Formula	Case	Functional	Remark	⁶⁷Zn C_Q [MHz]	EFG asymmetry parameter η
low-density non-crystalline InGaZnO4 (mass density 5.53 g/cm³)	Zn atom (bonded to 4 O; 3.69 Å from the defect) at an O vacancy (charge +2; the missing O was bonded to 2 In and 1 Ga; nearest metals In at 2.1 Å, In at 2.5 Å, Ga at 2.6 Å, Ga at 3.2 Å and Zn at 3.6 Å)	r2SCAN meta-GGA	such values missed their lab check; a learned potential made the glass; includes a lasting rearrangement of the glass	27.3	0.56